compound & system & method & remark & result \\
\hline
polar orthorhombic (Pca21) ZrO2 with Al on 12.5% of the cation sites and compensating vacancies on 3.12% of the O sites, with the dopants filling adjacent cation planes in turn, normal to the polar phase's b axis & stress-free, Zr28Al4O62 cell & r²SCAN+rVV10 & the polar phase is strongly distorted & average polar anion displacement relative to the fluorite structure 0.151 Å \\
polar orthorhombic (Pca21) ZrO$_2$ with La on 6.25% of the cation sites and compensating vacancies on 1.56% of the O sites & (111) thin film under -3% biaxial strain, one quasirandom Zr$_{30}$La$_2$O$_{63}$ supercell & r²SCAN+rVV10 & - & average polar anion displacement relative to the fluorite structure 0.264 Å; in-plane film stress, averaged over the two in-plane directions (tensile > 0) -11.1 GPa \\
polar orthorhombic (Pca21) Hf0.5Zr0.5O2 with Eu on 18.8% of the cation sites and compensating vacancies on 4.69% of the O sites & stress-free, one quasi-random Hf13Zr13Eu6O61 cell & r²SCAN+rVV10 & the polar phase is strongly distorted; a more distorted form of the stress-free polar phase is lower & average polar anion displacement relative to the fluorite structure 0.228 Å \\
polar orthorhombic (space group No. 29) Hf$_{0.5}$Zr$_{0.5}$O$_2$ co-substituted with Gd (12.5% of cation sites) and Si (6.25% of cation sites) plus compensating O-site vacancies (3.12% of O sites) & cell and ions relaxed to zero stress, single Hf$_{13}$Zr$_{13}$Gd$_4$Si$_2$O$_{62}$ SQS cell & r²SCAN+rVV10 & a more distorted form of the stress-free polar phase is lower & average polar anion displacement relative to the fluorite structure 0.237 Å \\